First-principles data

KNaEuTaO5 in #129 / r2SCAN meta-GGA / magnetic moment 0.00 Bohr magnetons per atom
CoVO3 in #2 / r²SCAN+U / magnetic moment 0.00 Bohr magnetons per atom
Ba2InOsO6 in #225 / r2SCAN meta-GGA / magnetic moment 0.00 Bohr magnetons per atom
Sr2FeOsO6 in Fm-3m / r²SCAN+U / magnetic moment 0.00 Bohr magnetons per atom
Ba2CrSbO6 in Fm-3m / r²SCAN+U / magnetic moment 0.00 Bohr magnetons per atom
TiVF6 in #225 / r²SCAN+U / magnetic moment 0.38 Bohr magnetons per atom
SrBi5O9 in P1 / r²SCAN+rVV10 / magnetic moment 0.00 Bohr magnetons per atom
La4MnOS6 in #186 / r2SCAN meta-GGA / magnetic moment 0.00 Bohr magnetons per atom
Sr2Cu(OH)6 in #14 / r2SCAN meta-GGA / magnetic moment 0.00 Bohr magnetons per atom
AgNiCo3O8 in #12 / r²SCAN+U / magnetic moment 0.00 Bohr magnetons per atom
SrV6O11 in Cc / r²SCAN+U / magnetic moment 0.33 Bohr magnetons per atom
NaGdCl4 in #2 / r²SCAN+rVV10 / magnetic moment 0.00 Bohr magnetons per atom
NiAlCr4S8 in #216 / r2SCAN meta-GGA / magnetic moment 0.00 Bohr magnetons per atom
VWO4 in I41md / r²SCAN+U / magnetic moment 0.50 Bohr magnetons per atom
FeV(P2O7)2 in #1 / r²SCAN+U / magnetic moment 0.00 Bohr magnetons per atom
Ca2FeO3Cl in #129 / r²SCAN+U / magnetic moment 0.00 Bohr magnetons per atom